Computed values

formula	symmetry	case	method	⁷³Ge quadrupolar coupling constant [MHz]	EFG asymmetry parameter η	Voronoi atomic spin population ρ [electrons]	local s-channel spin population (PAW-sphere projection) [electrons]	site-projected net spin of p character (PAW sphere) [electrons]	d-orbital spin population in the atom's PAW sphere [electrons]
rutile GeO2	P42/mnm	Sc on Ge's site, charge 0, spin 1/2, about Cs symmetry, nucleus: Ge with 6 O at 1.81 to 1.95 Å, 1.95 Å from the atom with the most spin	HSE06	25.4	0.38	-0.008	-0.003	-0.007	-0.002